Calculated properties

C4H4Br2 (P-1)
functional: rVV10
V/N: 14 Å^3/atom